* clean W(110), reaction Hf(MeCp)2Me(OMe) → Hf(MeCp)2(OMe)* + Me* (Hf(MeCp)2Me(OMe) = methoxo(methyl)bis(methylcyclopentadienyl)hafnium) at a full inhibitor layer of ethanol (bound by EtOH → C2H5O* + ½ H2; 6.7 per nm²), 1.48 nm² of surface per supercell: r²SCAN+rVV10 (remark: an unconfirmed saddle; the inhibitors move aside, over an unknown barrier) dTS(Hf–C), reacting atoms 3.44 angstrom, dTS(C–W), reacting atoms 3.56 angstrom